Computed values

crystal & symmetry & system & expt. & functional & calculated E$_{gap}$ [eV] \\
\hline
B$_{24}$Ca$_{3}$F$_{8}$Li$_{6}$Rb$_{2}$ & P4/mmm & - & - & r²SCAN+rVV10 & 0.1 \\
CaO$_{4}$Ru & I4$_{1}$/amd & - & - & r2SCAN & 1.2 \\
MgP$_{2}$Sn & Pbam & - & - & HSE06 & 1.4 \\
MoTi$_{4}$ & I4/m & - & - & r2SCAN & 0.0 \\
Bi$_{2}$CuGaO$_{6}$ & R3 & - & - & HSE06 & 1.5 \\
Al$_{2}$Se$_{3}$ & Pmmn & NM calculation & Al2Se3 (wurtzite, P63mc): band gap 3.1 eV (298 K) & r²SCAN+rVV10 & 1.9 \\
PtTi2O6 & P-31m & - & - & r2SCAN & 0.6 \\
Li2Si2O5·10H2O & Aea2 & - & - & r²SCAN+rVV10 & 5.8 \\